- amorphous HfO2 with 6.7 OH per nm², reaction O-H* + Hf(NMe2)4 → O-Hf(NMe2)3* + HNMe2 (Hf(NMe2)4 = tetrakis(dimethylamido)hafnium) at a full inhibitor layer of 1-hexyne (bound by BuCCH + OH* → C6H9* + H2O; 5.0 per nm²), less one molecule per cell,, 1.19 nm² cell, gas at 10 Pa: transition-state theory on optB88-vdW//r2SCAN+rVV10 (remark: not checked against measurements; a surface atom is drawn up, over an unknown barrier; an unconfirmed saddle; one patch of a glass that a learned potential made; the separated products may be too high; with estimated vibrations) lg(r_net / s⁻¹) per site, competing pathways excluded, T = 150 °C -12.2, lg(r_net / s⁻¹) per site, competing pathways excluded, T = 250 °C -10.9, lg(r_net / s⁻¹) per site, competing pathways excluded, T = 350 °C -10.0
- clean (100) surface of TiN, reaction [C3H3N2]* + Ru(EtCp)2 → EtCp* + [C3H3N2]Ru(EtCp)* (Ru(EtCp)2 = bis(ethylcyclopentadienyl)ruthenium) at a full inhibitor layer of imidazole (bound by imidazole → C3H3N2* + ½ H2; 3.9 per nm²), 10 Pa gas pressure, 1.78 nm² cell: transition-state theory on optB88-vdW//r2SCAN+rVV10 (remark: not checked against measurements; from a constrained structure, not a true saddle; other bonds change too; the product can fall back, so it assumes a further step that takes 1 s; with estimated vibrations) lg(r_net / s⁻¹) per site, competing pathways excluded, T = 150 °C -6.6, lg(r_net / s⁻¹) per site, competing pathways excluded, T = 250 °C -6.3, lg(r_net / s⁻¹) per site, competing pathways excluded, T = 350 °C -7.5